First-principles data

Calculations on Ca incorporated on the C sublattice (CaC) in 4H-silicon carbide (space group P63mc, no. 186) (4H polytype, hexagonal C site, charge state +2, Ca relaxed off-center) with HSE06 hybrid DFT (remark: rough, as its electronic state depends on the k-points) yield an on-site spring constant k_min of calcium in the most compliant direction of 5.7 eV/Å², an on-site force constant of Ca along the intermediate principal axis of 14.5 eV/Å² and an on-site spring constant k_max of calcium in the direction of greatest stiffness of 23.5 eV/Å².